First-principles data

Within r2SCAN+rVV10, KLuS2(10-14) deposited on CuBr(110) is found to have a work of separation per unit area of 0.590 J/m2, a shortest interfacial contact distance of 2.16 Å and an interfacial dipole shift of -1.17 eV. BaBiO3(10-1) deposited on BiInO3(010) was studied in r2SCAN+rVV10, where its work of separation per unit area equals 1.48 J/m2, its shortest interfacial contact distance equals 2.09 Å and its interfacial dipole shift equals -0.776 eV. Within r2SCAN+rVV10, Ag(110) deposited on Mg3P2(110), coincidence cell 2 is found to have a shortest interfacial contact distance of 2.46 Å and an interfacial dipole shift of 0.218 eV. P-4m2 InGaAs2(100) [zincblende (110)] on P4/nmm LaOBr(001), fit 2 was studied in r2SCAN+rVV10, where its work of separation per unit area equals 0.295 J/m2, its shortest interfacial contact distance equals 3.08 Å and its interfacial dipole shift equals 0.312 eV. NbTe2(20-1)/cubic ZnS(100) was studied in r2SCAN+rVV10 with HSE06 band edges (remark: this method failed a lab check: a barrier's change between two metals on one substrate), where its Schottky barrier Φn equals 2.55 eV and its Schottky barrier Φp equals 0.851 eV. In0.5Ga0.5P/In0.375Al0.375Ga0.25As on GaAs(001) was studied in HSE06+SOC, where its band offset CBM(In0.375Al0.375Ga0.25As) − CBM(In0.5Ga0.5P) equals -0.141 eV, its band offset VBM(In0.5Ga0.5P) − VBM(In0.375Al0.375Ga0.25As) equals -0.420 eV, its theoretical Eg(In0.5Ga0.5P) equals 1.94 eV and its theoretical Eg(In0.375Al0.375Ga0.25As) equals 1.38 eV. R-3m Sb2Te3(0001) on Pnma SrH2(001) was studied in r2SCAN+rVV10, where its work of separation per unit area equals 0.332 J/m2, its shortest interfacial contact distance equals 2.78 Å and its interfacial dipole shift equals 0.466 eV. OsAs2(010) covered by BeS(110) was studied in r2SCAN+rVV10 with HSE06 band edges, where its band offset VBM(BeS) − VBM(OsAs2) equals -1.19 eV and its band offset CBM(BeS) − CBM(OsAs2) equals 1.63 eV. CrB(010) deposited on MoN(10-10) was studied in r2SCAN+rVV10, where its work of separation per unit area equals 5.42 J/m2, its shortest interfacial contact distance equals 1.84 Å and its CPD equals -0.0457 eV. Within r2SCAN+rVV10 with HSE06 band edges, R-3c LaAlO3(11-20) on Pnma YAlO3(001) is found to have a band offset VBM(LaAlO3) − VBM(YAlO3) of 0.0941 eV and a band offset CBM(LaAlO3) − CBM(YAlO3) of -2.02 eV. Cd(10-11) deposited on CdO(100) was studied in r2SCAN+rVV10 (remark: this method failed a lab check: work of separation), where its work of separation per unit area equals 1.14 J/m2. Within r2SCAN+rVV10 with HSE06 band edges, R-3m KHoS2(10-14) on P4mm BaTiO3(110), fit 2 (remark: 4f levels left out) is found to have a band offset VBM(KHoS2) − VBM(BaTiO3) of 2.20 eV and a band offset CBM(KHoS2) − CBM(BaTiO3) of 2.10 eV. Within r2SCAN+rVV10, the YF3(111) (β-YF3 structure)/Ni(001) interface is found to have a vertical distance across the interface of 1.91 Å. Within HSE06 with r2SCAN's spin-orbit shift, a GaSe/MoSe2 van der Waals heterostructure is found to have a theoretical Eg(MoSe2) of 1.79 eV and a theoretical Eg(GaSe) of 2.98 eV. Within r²SCAN, CuAl3P2Se2 (space group P-4m2) is found to have a K0 of 82 GPa. Rb2Se(111) covered by InGaP2(100) [zincblende (110)], coincidence cell 3 was studied in r2SCAN+rVV10 with HSE06 band edges, where its band offset VBM(InGaP2) − VBM(Rb2Se) equals 0.0986 eV and its band offset CBM(InGaP2) − CBM(Rb2Se) equals -0.752 eV. Within r2SCAN+rVV10, MoSi2(101) deposited on La2Hf2O7(110) is found to have a shortest interfacial contact distance of 1.68 Å and an interfacial dipole shift of 1.93 eV. Within r2SCAN+rVV10, Sn3Te4 (space group R-3m) is found to have a volume of 31.9 Å^3/atom. CuInTe2(110) deposited on PbS(110) was studied in r2SCAN+rVV10, where its work of separation per unit area equals 0.806 J/m2, its shortest interfacial contact distance equals 2.29 Å and its interfacial dipole shift equals 0.587 eV. Pnma SrY2O4(100) on P63mc CdS(10-10) was studied in r2SCAN+rVV10 with HSE06 band edges, where its band offset VBM(SrY2O4) − VBM(CdS) equals 0.301 eV and its band offset CBM(SrY2O4) − CBM(CdS) equals 3.41 eV. CaI2 on GeS was studied in r2SCAN+rVV10 with HSE06 band edges (remark: this method failed a lab check: barrier for holes), where its band offset VBM(GeS) − VBM(CaI2) equals 1.64 eV. Within r²SCAN, a-HfO2 covered by V3Hf (remark: a learned potential made the glass) is found to have a vacuum WF of the gate electrode with the dielectric removed of 3.68 eV and a rigid work of separation of 3.90 J/m2. Hf(0001) deposited on Co2Si(001) was studied in r2SCAN+rVV10, where its work of separation per unit area equals 4.54 J/m2, its shortest interfacial contact distance equals 2.31 Å and its CPD equals -0.156 eV. ErMg(110) deposited on YMg(110) was studied in r2SCAN+rVV10, where its work of separation per unit area equals 2.29 J/m2, its shortest interfacial contact distance equals 3.27 Å and its CPD equals 0.0307 eV. Within r2SCAN+rVV10, Pnma GeS(100) on I-42d AgGaSe2(110) is found to have a work of separation per unit area of 0.287 J/m2, a shortest interfacial contact distance of 2.69 Å and an interfacial dipole shift of -0.292 eV. Within r2SCAN+rVV10, Ni(100) deposited on LaRu2(100) is found to have a work of separation per unit area of 3.77 J/m2, a shortest interfacial contact distance of 2.44 Å and a CPD of 1.37 eV. GaAs/In0.625Al0.3125Ga0.0625P on GaAs(001) was studied in HSE06+SOC, where its band offset CBM(In0.625Al0.3125Ga0.0625P) − CBM(GaAs) equals 0.284 eV, its band offset VBM(GaAs) − VBM(In0.625Al0.3125Ga0.0625P) equals 0.586 eV, its theoretical Eg(GaAs) equals 1.30 eV and its theoretical Eg(In0.625Al0.3125Ga0.0625P) equals 2.17 eV. Within r²SCAN, Cd8LiPd4 (space group I4/mmm) (remark: the crystal is unstable) is found to have an energy released on reaction with solid magnesium of 1.19 eV per Mg atom. Within r2SCAN+rVV10, Fd-3m Si(110) on P3221 SiO2(10-10) is found to have a shortest interfacial contact distance of 1.63 Å. Within r²SCAN, NTa2Zr (space group P4/nmm) is found to have a net magnetization of 0.00 μB per atom. Ni(111) on CaO(110) (rock salt structure) was studied in r2SCAN+rVV10, where its vertical distance across the interface equals 2.28 Å. Ni(001) on HfSiO4(100) (zircon structure) was studied in r2SCAN+rVV10, where its vertical distance across the interface equals 1.65 Å.